W3Ti (No. 225), lattice fixed to that of W3Mo
functional: HISS
calculated E_g: 0.00 eV

Zr2TaRh (No. 123)
functional: PBEsol
volume: 18.4 Å3/atom

MnPtO4 (No. 2)
functional: r2SCANh
calculated E_g: 1.91 eV

MgCdSe2 (No. 115)
functional: HISS
calculated E_g: 2.75 eV

GeSiO4 (No. 65)
functional: HSE06
remark: doubtful: it includes the strain energy of another functional's geometry
formation energy from the elements: -2.25 eV atom⁻¹

Cd4MgTe5 (No. 119)
functional: HSE06
remark: doubtful: differences from other cells or methods may come from unequal k-meshes, smearings or other settings
calculated minimum direct band gap: 1.812 eV

Ti2NbC2 (No. 15)
functional: r2SCAN+SOC
formation energy from the elements: -0.83 eV atom⁻¹

BaCaCu2P2 (No. 164)
functional: r2SCAN+SOC
average DOS within approximately ±0.2 eV of the Fermi level: 0.151 states/eV per atom

MoPdNi2Ge2 (No. 99)
functional: LDA
average DOS within approximately ±0.2 eV of the Fermi level: 0.843 states/eV per atom

Cu2TiSTe2 (No. 12)
functional: PET-OMat-S (machine-learned potential)
lowest zone-center optical phonon frequency (negative if imaginary): 44.22 cm^-1
isotropic average of the lattice thermal conductivity tensor at 300 K: 2.172 W m⁻¹ K⁻¹
κ_l,avg (300 K, no isotope scattering): 2.183 W m⁻¹ K⁻¹

MgCd3S2Te2 (No. 42)
functional: MACE-MPA-0+D3(BJ) (machine-learned potential)
formation energy from the elements: -0.64 eV atom⁻¹

WTiSiC3 (P3m1)
functional: MACE-MPA-0 (machine-learned potential)
formation energy from the elements: 0.02 eV atom⁻¹